Computed values

GGA-PBE run on ordered Sn0.25Si0.75C [P3m1], +2.25% equibiaxial strain in (0001) finished: ε_s = 11.7
GGA-PBEsol run on beta-CSi, +1% equibiaxial strain in (111) finished: ε_s = 10.5 [experiment: unstrained CSi (3C, F-43m): static permittivity 9.7 (298 K)]
GGA-PBE run on rock-salt KCl [Fm-3m] finished: ε_s = 5.4 [experiment: static permittivity 5.03 (298 K, at 0.01 MHz)]
GGA-PBEsol run on rock-salt BaS [Fm-3m], +1.5% biaxial strain in the (001) plane, other dimensions held finished: ε_s = 15.5 [experiment: unstrained BaS (Fm-3m): static permittivity 11.3]
GGA-PBE run on cubic SrF2 [Fm-3m], -0.5% biaxial strain in the (110) plane finished: ε_s = 7.7 [experiment: unstrained SrF2 (Fm-3m): static permittivity 6.5 (300 K, at 500 Hz-100 GHz)]
GGA-PBE run on Na3VO4 [I-42m], +2.4% biaxial strain in the (001) plane, other dimensions held finished: ε_s = 6.3
GGA-PBE run on AgI [F-43m], -1.5% biaxial strain in the (001) plane finished: ε_s = 7.4 [experiment: unstrained AgI (sphalerite, F-43m): static permittivity 10]
GGA-PBEsol run on GeSiN2O [Cm], -2.25% biaxial strain in the (100) plane, other dimensions held finished: ε_s = 6.9